First-principles data

We ran PET-OMAD-S (machine-learned potential) on Pb<sub>4</sub>SSe<sub>2</sub>Te (F222) (-1.5% biaxial strain in the (110) plane) and found that its mean atomic volume is 29 Å³/atom.

When Cu<sub>3</sub>Pt<sub>4</sub> (I4/mmm) is calculated with DFT-r2SCAN, the DOS near E<sub>F</sub> (about ±0.2 eV) is 0.967 states/eV per atom, the shear modulus (VRH average) is 70.41 GPa, the E<sub>Hill</sub> is 190.9 GPa, the C<sub>11</sub> is 353.1 GPa, the C<sub>12</sub> is 149.5 GPa and the C<sub>13</sub> is 191.3 GPa.